Simulation summary

Crystal  Space group  System  Theory  Near-Fermi-level density of states (DOS, window half-width ≈ 0.4 eV) [states/eV per atom]
monoclinic Nb3B4  C2/m  Ag(Nb) defect (12-fold site), substituted fraction x = 1/15  r2SCAN meta-GGA  0.232